{"formula": "2H-MoTe₂", "case": "uniaxially strained by +0.5% along [112̄0]", "xc": "r²SCAN+rVV10", "mean strain normal to the load axis [%]": -0.119}
{"formula": "cubic Mg₆ZnAl", "sg": "Pm3̄", "xc": "DFT-PBEsol", "atomic volume [Å^3/atom]": 20.3}
{"formula": "rhombohedral Ta₄Mo", "sg": "R3̄m", "xc": "EAM (force field)", "bulk modulus K [GPa]": 203}
{"formula": "tetragonal CsLiSe", "sg": "P4/nmm", "xc": "DFT-PBEsol", "εs": 9.1}
{"formula": "monoclinic InSnI₂Br", "sg": "Cm", "xc": "DFT-PBEsol", "ΔEf [eV/atom]": -0.70}
{"formula": "tetragonal Rh₂PdAl₃", "sg": "P4/mmm", "xc": "PET-OMAD-S (machine-learned potential)", "elastic constant C44 [GPa]": 101.3, "Hill-averaged Poisson ratio": 0.327, "longitudinal sound speed in the polycrystalline material [km s⁻¹]": 5.763, "transverse acoustic velocity vT in polycrystalline form [km s⁻¹]": 2.923, "Debye temperature (elastic) [K]": 410.3}
{"formula": "triclinic CaAlGa₃O₇", "sg": "P1", "xc": "r²SCAN+D3(BJ)-ATM", "remark": "doubtful: it includes the strain energy of another functional's geometry", "ΔE_mix vs. C2/c CaGa₄O₇ and C2/c CaAl₄O₇ [meV/atom]": 2.312}
{"formula": "tetragonal ordered Hf₀.₅Zr₀.₅MoGe", "sg": "I4mm", "xc": "MACE-MPA-0 (machine-learned potential)", "atomic volume [Å^3/atom]": 17.6}